DFT results

An interstitial He atom (He<sub>i</sub>) in ruthenium oxide (RuO<sub>2</sub>) (P4<sub>2</sub>/mnm, No. 136) (ground-state configuration, He adjacent to 6 O and 2 Ru) was studied in r²SCAN (remark: run without spin, though r2SCAN would give the crystal moments), where its minimum He-O distance equals 1.89 Å, its minimum He-Ru distance equals 2.31 Å and its distance between the He atom and the closest O site of the perfect lattice equals 1.63 Å.